Simulation summary

GeSi5 (space group I-4m2), P substituting for Si (site 1 of 3), 1 in 25 | LDA | calculated gap between the highest occupied and lowest unoccupied levels: 0.000 eV
rhombohedral nickel monoaluminide (NiAl) (space group R-3m, #166) | PBE | N(E) within ~0.4 eV of EF: 0.432 states/eV per atom